{"formula": "BiSbV2O8", "sg": "P2, no. 3", "case": "ε_biax = +1.5% in the (100) plane", "xc": "BEEF-vdW", "energy relative to the unstrained structure [meV/atom]": 0.415, "average in-plane stress (σ_xx + σ_yy)/2 (tensile > 0) [GPa]": 0.603}
{"formula": "ordered Cd0.5Hg0.5Se", "sg": "Cm, no. 8", "case": "(001) plane strained biaxially by +1.5%, remaining dimensions unchanged", "xc": "r2SCAN", "energy relative to the unstrained structure [meV/atom]": 4.350, "average in-plane stress (σ_xx + σ_yy)/2 (tensile > 0) [GPa]": 1.540}
{"formula": "cubic scandium nitride", "case": "ε_biax = -1.5% in the (110) plane", "xc": "r2SCAN", "energy relative to the unstrained structure [meV/atom]": 8.188, "average in-plane stress (σ_xx + σ_yy)/2 (tensile > 0) [GPa]": -7.866}
{"formula": "Fr2LuAgBr6", "sg": "Fm-3m, no. 225", "case": "-0.75% strain applied along the [110] axis", "xc": "PET-MAD-S 1.6 (machine-learned potential)", "energy relative to the unstrained structure [meV/atom]": 0.167, "σ (uniaxial, tension positive) [GPa]": -0.203}
{"formula": "antifluorite dicalcium germanide", "case": "ε_biax = +1.5% in the (001) plane", "xc": "PBEsol", "energy relative to the unstrained structure [meV/atom]": 3.796, "average in-plane stress (σ_xx + σ_yy)/2 (tensile > 0) [GPa]": 1.336}
{"formula": "BiSbIn2O6", "sg": "Pmn21, no. 31", "case": "+1% strain applied along the [001] axis", "xc": "PBEsol", "energy relative to the unstrained structure [meV/atom]": 0.557, "σ (uniaxial, tension positive) [GPa]": 1.329}
{"formula": "BeZnTe2", "sg": "R3m", "case": "+2.4% biaxial strain in the (0001) plane", "xc": "MACE-MPA-0 (machine-learned potential)", "energy relative to the unstrained structure [meV/atom]": 10.80, "average in-plane stress (σ_xx + σ_yy)/2 (tensile > 0) [GPa]": 2.646}
{"formula": "Ba2La4SO7", "sg": "R3m", "case": "+3% biaxial strain in the (0001) plane", "xc": "r²SCAN+SOC", "energy relative to the unstrained structure [meV/atom]": 17.42, "average in-plane stress (σ_xx + σ_yy)/2 (tensile > 0) [GPa]": 4.166}
{"formula": "ordered Mg0.5Hg0.5Te", "sg": "P-4m2, no. 115", "case": "(001) plane strained biaxially by +1%, remaining dimensions unchanged", "xc": "BLYP", "energy relative to the unstrained structure [meV/atom]": 1.557, "average in-plane stress (σ_xx + σ_yy)/2 (tensile > 0) [GPa]": 0.679}
{"formula": "GaAlN2", "sg": "I-42d", "case": "+2.4% biaxial strain in the (100) plane", "xc": "PBEsol", "energy relative to the unstrained structure [meV/atom]": 9.367, "average in-plane stress (σ_xx + σ_yy)/2 (tensile > 0) [GPa]": 5.773}
{"formula": "rhombohedral aluminum carbide", "case": "[1-100], [0001] shear strain component = +2.25%", "xc": "SevenNet-l3i5 (machine-learned potential)", "energy relative to the unstrained structure [meV/atom]": 1.868, "shear stress component [GPa]": 2.286}
{"formula": "Ge2N2O", "sg": "Cmc21, no. 36", "case": "ε_biax = -0.8% in the (001) plane", "xc": "PBEsol", "energy relative to the unstrained structure [meV/atom]": 1.026, "average in-plane stress (σ_xx + σ_yy)/2 (tensile > 0) [GPa]": -1.491}
{"formula": "Y5InN6", "sg": "P2/m, no. 10", "case": "ε_biax = +0.8% in the (010) plane", "xc": "r²SCAN+D3(BJ)", "energy relative to the unstrained structure [meV/atom]": 2.078, "average in-plane stress (σ_xx + σ_yy)/2 (tensile > 0) [GPa]": 2.902}
{"formula": "Be4CdTe5", "sg": "I-4m2, no. 119", "case": "-1.6% strain applied along the [001] axis", "xc": "r2SCAN", "energy relative to the unstrained structure [meV/atom]": 1.328, "σ (uniaxial, tension positive) [GPa]": -1.054}
{"formula": "zinc-blende ZnSe", "sg": "F-43m", "case": "+3% uniaxial strain along [110]", "xc": "Stillinger-Weber (force field)", "energy relative to the unstrained structure [meV/atom]": 5.148, "σ (uniaxial, tension positive) [GPa]": 2.555}
{"formula": "ordered GeS0.25Se0.25Te0.5", "sg": "R3m, no. 160", "case": "ε_biax = -0.5% in the (0001) plane", "xc": "r2SCAN", "energy relative to the unstrained structure [meV/atom]": 0.366, "average in-plane stress (σ_xx + σ_yy)/2 (tensile > 0) [GPa]": -0.463}